First-principles data

- BaNiSn₃ [I4mm]: PBEsol density of states within about 0.2 eV of the Fermi level 0.362 states/eV per atom
- ZrNi₄Ga [F4̄3m]: r2SCAN calculated band gap 0.0 eV
- HP-bismuth oxide [P31c], +0.8% isotropic strain within the (0001) plane: r2SCAN+D4 mean electronic relative permittivity 6.271, long-wavelength refractive index (mean over directions) 2.504, birefringence (extraordinary less ordinary index) 0.046 [observed: unstrained Bi2O3 (P21/c): refractive index 2.45 (at 589 nm)]
- SrLaAg₂P₂ [P3̄m1]: PBEsol elastic constant C33 92.02 GPa, elastic constant C44 37.98 GPa, Poisson's ratio (Hill average) 0.267, longitudinal speed of sound in a polycrystal 4.582 km/s, transverse speed of sound in a polycrystal 2.582 km/s, elastic Debye temperature 304.5 K
- AuGaSSe [I2₁2₁2₁]: r2SCAN+SOC formation energy -0.4 eV/atom
- Ta2Nb2CN [P3m1]: PBEsol resistivity at 300 K 19 μΩ cm
- AgTaCl₆ [R3̄]: PET-OMAD-S (machine-learned potential) volume 24 Å³/atom
- ZrTeHBr [R3m]: rVV10 volume 22 Å³/atom
- VRh2Ag [Ama2]: vdW-DF-cx calculated band gap 0.0 eV
- ordered CdSe₀.₆Te₀.₄ [Imm2], biaxially strained by +1.6% in the (010) plane, cell otherwise fixed: HSE06 (remark: without LO-TO splitting) highest zone-center phonon 181 cm-1
- CaPdH₆ [R3̄m]: PBEsol+SOC bulk modulus 44 GPa
- Al₃BNP₃ [Cm], under 6 GPa pressure: MS2 calculated smallest direct gap 0.613 eV
- Ta₃Cr [P4/mmm], biaxially strained by +2% in the (100) plane, cell otherwise fixed: PBEsol density of states within about 0.2 eV of the Fermi level 1.278 states/eV per atom, mean Fermi velocity 4.207 10⁵ m/s, energy relative to the unstrained cell 17.86 meV/atom, mean in-plane stress, positive in tension 8.419 GPa
- Ba₂N₂H [C2/c]: HSE06 elastic Debye temperature 236.8 K
- YSc₂GaN₄ [Cmmm], -0.8% isotropic strain within the (001) plane: r2SCAN (remark: without LO-TO splitting) highest zone-center phonon 635 cm-1
- CeIrSi₃ [I4mm]: r2SCAN (remark: doubtful) formation energy -0.9 eV/atom
- Al₃P₂As [P3m1]: GFN1-xTB (tight binding) bulk modulus 69 GPa
- CuNiGe4 [R-3m]: HISS (remark: doubtful: it relaxed to a cell whose proportions differ from the given one's by over 8%) volume 16 Å³/atom
- Ni₅SnSb [P4/mmm], keeping the Pt₅SnSb lattice: r2SCAN density of states within about 0.2 eV of the Fermi level 0.751 states/eV per atom
- CaZrF₆ (calcium hexafluorozirconate) [C2/m]: r2SCAN volume 19 Å³/atom
- ScAu₅Si [P4/mmm]: PBEsol calculated band gap 0.0 eV
- MgCdInBi [Pmmm], -2.4% strain along [001], no Poisson relaxation: LDA density of states within about 0.2 eV of the Fermi level 0.406 states/eV per atom, mean Fermi velocity 9.580 10⁵ m/s, energy relative to the unstrained cell 3.503 meV/atom, uniaxial stress, positive in tension -1.842 GPa
- Hg₇S₂Se₂Te₃ [R3m]: Stillinger-Weber (force field) volume 29 Å³/atom
- Sn2S3Te [P-3m1], -0.5% biaxial strain in the (0001) plane: r2SCAN+rVV10+SOC volume 26 Å³/atom
- Hg8S5Te3 [P3m1]: Stillinger-Weber (force field) bulk modulus 54 GPa
- Cs2MoOBr5 [I4mm]: PBEsol+SOC largest spin moment on one atom 0.802 μB, largest orbital moment on one atom, in size 0.023 μB
- ReNb₂S₂Se₄ [P3m1]: LDA density of states within about 0.2 eV of the Fermi level 0.750 states/eV per atom, largest spin moment on one atom 0.000 μB
- Ti4Cr [I4/m], on the lattice of V4Cr: OFR2 density of states within about 0.2 eV of the Fermi level 1.184 states/eV per atom
- Na₂TlPO₄ [I4̄2m]: HSE06 formation energy -2.0 eV/atom
- CaIn₂S₃O [Cm]: r2SCAN lattice constant a 13.14 Å, lattice constant b 3.779 Å, lattice constant c 6.218 Å, density 4.270 g/cm³, mean distance to the nearest neighbour 2.385 Å, β of the conventional cell 105.8 °
- CaAg₂Sn₃ [P6/mmm], keeping the BaAg₂Sn₃ lattice: MACE-MPA-0 (machine-learned potential) (remark: without LO-TO splitting) highest zone-center phonon 124 cm-1
- ordered MgS₀.₅Se₀.₂₅Te₀.₂₅ [Cm]: HSE06 calculated smallest direct gap 2.920 eV